When the reaction BH3* → BH2* + H* on Rh(111) precovered with 11.9 F per nm² (1.01 nm² cell) is calculated with rev-vdW-DF2, the B–H distance in the transition state, breaking bond is 2.15 angstrom, the absolute value of the transition-state imaginary frequency, frozen slab is 367 1/cm, the net Bader charge of the adsorbate at the transition state is 0.37 e and the change in forward activation energy on including zero-point energy is -0.08 eV.